{"compound": "Y2AgC", "space_group": "R-3m, no. 166", "method": "AM05", "DOS within ~0.2 eV of EF [states/eV per atom]": 0.906, "average vF [10⁵ m/s]": 2.948}